DFT results

According to RPBE//rev-vdW-DF2, the reaction Cu(iPr-amd)* + H* → Cu* + HiPr-amd* on Al/Cu-terminated θ-CuAl2(101) (HiPr-amd: N,N'-diisopropylacetamidine, iPr-amd: N,N'-diisopropylacetamidinate) (remark: this method puts whole depositions too far uphill) has a reaction energy with each species adsorbed separately of -0.12 eV.
According to r2SCAN on r2SCAN+rVV10 geometries, the reaction Si-O + H2S → Si-SH + H-O of one molecule with one Si-O bond in amorphous fluorinated silicon oxide (SiOF) with 7 at.% fluorine (simulation cell Si₃₆F₈O₆₈) (at one 1.63 Å bond picked for a low transition state, with the attacked Si bonded to 4 O, and the leaving O to 2 Si at an angle of 132° to the bond) (remark: the same calculation in r2SCAN+rVV10 missed its lab check on reaction energies; the glass is a bond-switching model) has a reaction energy relative to the gas-phase molecule and the pristine glass (negative = exothermic) of 1.42 eV.
At the GGA-PBEsol level, the band of the symmetric N-C stretch of CH3 bonded to N (3 modes per cell) at the reacting site after the step O-H* + Hf(NMe2)4 → O-Hf(NMe2)3* + HNMe2 on β-Si3N4(0001) with 6.0 OH and 6.0 NH per nm² (1.5 nm² cell) (remark: such values missed their lab check in r2SCAN+rVV10; the product may have lower forms) shows an intensity-weighted average harmonic wavenumber of 950 cm⁻¹.
At the DD-RSH-CAM level, an Ag interstitial defect (Agᵢ) in FeSi-type ruthenium monosilicide (P2₁3) (remark: an unsure finite-size correction; a lower state may be missing; the guest may have taken a host atom's site; a charge may not be stable; this method missed its lab check on levels) shows a no-phonon line energy for hole trapping by the defect in charge state 0 of 0.27 eV.
At the ωB97M-V//ωB97X-D3(BJ) level, the gas-phase ligand exchange Nb((CH3)3CN)(N(CH3)2)3 + BCl3 → Nb((CH3)3CN)(N(CH3)2)2Cl + BCl2N(CH3)2 (remark: not checked against measurements) shows a TS enthalpy at 298 K relative to separated reactants (singlet pathway, step 2 of 2) of -151.7 kJ/mol.
According to r²SCAN, a Zn atom (bonded to 4 O; 3.73 Å from the defect) at interstitial H (charge -1; as a hydroxyl; nearest metals Zn at 2.4 Å, Ga at 2.6 Å, In at 2.7 Å, In at 2.8 Å and Ga at 3.0 Å) in amorphous In-Ga-Zn-O (In:Ga:Zn = 2:3:1) (remark: not checked against measurements; a learned potential made the glass; it may ionize in a larger cell; metals trap two of the electrons, and in HSE06 such forms are almost never as stable as charge +1; without the cell's charged background, about 0.2 eV higher per unit of positive charge; with the core hole its sign may differ) has an initial-state Zn 1s core-level shift (CLS) from the mean Zn binding energy in the defect-free film of -0.56 eV and an initial-state Zn 1s core-level shift (CLS) from the same atom's binding energy in the pristine structure of -0.06 eV.
At the GGA-PBEsol level, polar orthorhombic (Pca21) ZrO2 with uncompensated vacancies on 3.12% of the O sites ((001) film at -2% biaxial strain, Zr32O62 cell, uniform polarization reversal through the tetragonal structure) (remark: the same calculation in r2SCAN+rVV10 missed its lab check; real films switch at far lower fields) shows a theoretical intrinsic coercivity from the steepest slope of the polarization-reversal path, forward of 11.3 MV/cm and a backward intrinsic coercive field (maximum-slope estimate from the switching path) of 11.5 MV/cm.
According to r2SCAN+rVV10, a 6-cation-layer (01-11) free-standing slab of La₂O₃ in the hexagonal P-3m1 phase (indexed on a 3.9 × 3.9 × 6.1 Å cell, 2×1 cell, with 8 H2O taken up on each face per 55 Å² cell) (remark: not checked against measurements) has an energy referenced to the hexagonal bulk (P-3m1) and free H₂O at 0 K of -436.8 meV per cation.
According to r²SCAN, an In atom (bonded to 5 O; 3.80 Å from the defect) at interstitial H (charge +1; as a hydroxyl; nearest metals In at 2.5 Å, In at 2.7 Å, In at 2.9 Å, In at 3.0 Å and In at 3.1 Å) in a-InGaO (In:Ga = 3:1) (remark: such values missed their lab check, which had only other elements; a learned potential made the glass) has a quadrupole coupling constant C_Q of ¹¹⁵In of -248 MHz and a quadrupolar asymmetry parameter ηQ of 0.74.
According to optB86b-vdW on r2SCAN geometries, Rh migration by the vacancy mechanism in Ni3Si (Pm-3m) (on Ni's site, paired with a vacancy of Ni, rich limits set by the pure elements or spontaneous vacancies, ignoring other compounds) (remark: the same calculation in r2SCAN missed its lab check; an upper bound; diffusion in real samples may be far faster) has an Ea for diffusion, equilibrium cv, Ni-rich of 2.57 eV and an Ea for diffusion, equilibrium cv, Si-rich of 1.97 eV.
At the HISS level, V_O in a-In-Sn-O (In:Sn = 1:1) (Fermi level at the conduction band minimum, against ½O2) (remark: a learned potential made the glass; not checked against measurements; some of its traps are shallow in r2SCAN, and may ionise in a larger cell) shows a formation energy spread (1σ) over sites at charge 0 of 0.59 eV.
At the rev-vdW-DF2 level, the Langmuir–Hinshelwood step MoBr₄* + Si* → MoBr₃* + SiBr* on Si-terminated hexagonal MoSi₂(10-11) (remark: this method puts whole depositions too far uphill; the surface itself rearranges) shows a reaction energy with each species adsorbed separately of -0.28 eV.
According to ωB97X-D3(BJ), the gas-phase insertion ScCp2Cl + SiH2 → Sc(SiH2Cl)Cp2 has a Sc–Cl bond distance (reacting bond, first reactant) of 2.37 Å, a Mayer bond order (MBO) of the reactive Sc–Cl bond in the first reactant of 1.00 and a net charge on the Sc atom in reactant 1 by Hirshfeld partitioning of 0.44 e.
According to r2SCAN+rVV10, a surface As atom (bonded to 2 Ga and In, and to Ga of the adsorbate; 0.4 Å below the adsorbate-free surface's top heavy atom) beside reacted GaMe3 (split into C2H6Ga (on As) and CH3 (on Ga)) on bare In0.5Ga0.5As(110) (coverage 0.69 per nm²) (remark: the alloy is an ordered stand-in; other products may be lower) has a smallest bond length d(As–Ga) of 2.48 Å, an As-Ga bond length (max) of 2.57 Å, an As–In bond length of 2.61 Å and a length of the As-Ga bond to the adsorbed species of 2.41 Å.
According to ωB97M-V/SMD//B3LYP-D4, the aqueous cleavage of the Ge-Ge bond of GeH2(GeH3)-GeH3 (a cluster model of germanium) by OH⁻ (1 further explicit water, etchant at 1 mol/L, direct path with no adduct) (remark: this method missed its lab check; with so few waters the barrier may be far off; ωB97M-V's barriers for Ge and SiGe are far above those from measured etch rates) has a largest free energy barrier at 25 °C measured from the reactants or any preceding minimum of 91.3 kJ/mol, a log10 of the reaction rate per bond in 1/s from the Eyring equation at 25 °C with 1 M etchant of -3.2 and a log k2 (Eyring, per bond, k2 in M⁻¹ s⁻¹, 25 °C, infinite dilution) of -3.2.
At the RPBE//rev-vdW-DF2 level, the elementary step Ni(CH₂CHCH₂)₂* → Ni(CH₂CHCH₂)(CH₂CHCH)* + H* on NiSi(111) (Ni/Si termination, N(CH₃)₂ precoverage 2.6 nm⁻²) (1.16 nm² cell) (remark: the layer rearranges into a higher form than its reference, and a lower one may exist; any barrier to entering the layer is left out) shows an apparent activation energy relative to the gas-phase reactant of 1.64 eV.
At the HSE06 on r2SCAN geometries level, an H atom (neighbours Ga at 1.61 Å (which has 3 O), In at 2.07 Å (5 O); nearest O at 2.57 and 2.65 Å) at an O vacancy holding one H (charge 0; as H on metal; the missing O was bonded to 1 In and 2 Ga; nearest metals Ga at 1.8 Å, In at 2.1 Å, Ga at 2.8 Å, In at 3.5 Å and Ga at 3.7 Å) in amorphous In-Ga oxide (In:Ga = 1:1) (remark: a learned potential made the glass; it may ionize in a larger cell; this form is never the stable one in HSE06) shows a s contribution to the local spin moment in the PAW sphere of 0.005 electrons.
According to harmonic transition-state theory on optB88-vdW//rev-vdW-DF2, HCOOH* dissociation into HCO* and OH* on Ru(0001) with 5.9 preadsorbed CH₃ per nm² (1.02 nm² cell) (remark: the same calculation in rev-vdW-DF2 missed its lab check on clean surfaces' barriers; an adsorbed state may be short-lived) has a 300 °C reverse rate constant per site at unit coverages, log10(k/s⁻¹) of 5.6.
According to r2SCAN-D4//ωB97X-D3(BJ), the gas-phase dissociative ionization e⁻ + TeMe(NHtBu) → TeMe⁺ + NHtBu + 2 e⁻ (remark: not checked against measurements) has an Eth (thermochemical, 0 K) of 10.15 eV.
According to HSE, interstitial O near the interface of SiO2 on Si3N4 (5.8 Å into the amorphous SiO2 from interface 1, bonded to 1 O + 1 Si at charge 0, bonded to 2 Si at charge -2, Fermi level at the VBM of amorphous Si3N4, against O2 molecules) (remark: one site in one model; its depth differs with its charge; not checked against measurements) has a formation energy (q = -1) of 3.01 eV.
According to LDA, w-Al₀.₇₅Sc₀.₂₅N with 2.08% P on the anion sublattice (stress-free, one quasi-random Al36Sc12PN47 cell, lowest unconstrained path found for polarization reversal in 48 formula units) (remark: not checked against measurements) has an energy barrier to polarisation reversal, ΔEb of 68.3 meV per formula unit.
At the rev-vdW-DF2//r2SCAN+rVV10 level, initially clean amorphous Al₂O₃ with 9.9 O atoms per nm² replaced by S (1.11 nm² cell) (remark: a rebuilt layer, which a real surface needn't reach; one patch of a glass that a learned potential made; the slab may be too thin) shows a shift of the vacuum level from the unmodified surface, relative to the potential deep in the slab of 1.73 eV.
According to RPBE, an isolated Sb adatom on W(100) (remark: the same calculation in r2SCAN+rVV10 missed its lab check on barriers) has an adatom migration barrier for hopping in the most favourable direction of 1.041 eV and a hopping barrier in the direction with the second-lowest diffusion barrier of 1.214 eV.
At the HSE06 ΔSCF on r2SCAN+rVV10 geometries level, an O atom (bonded to H and C; donating an H bond to O) of intact adsorbed hexafluoroacetylacetone (enol) on clean InP(110) slab (coverage 0.68 per nm²) (remark: not checked against measurements) shows an O 1s CLS relative to the O bonded to H and C in gas-phase hexafluoroacetylacetone (Hhfac) of -3.25 eV.